First-principles data

Rh substituting for one Al atom at a depth of 2.2 Å in Al/Rh-terminated RhAl(110)
functional: rev-vdW-DF2
vertical position of Rh above the clean surface's outermost atoms: -2.14 Å
off-site displacement of Rh: 0.04 Å
distance from the Rh atom to its nearest Rh neighbor: 2.58 Å
r(Rh–nearest Al): 2.92 Å
q_Bader(Rh): -0.27 e
maximum displacement of the host atoms: 0.12 Å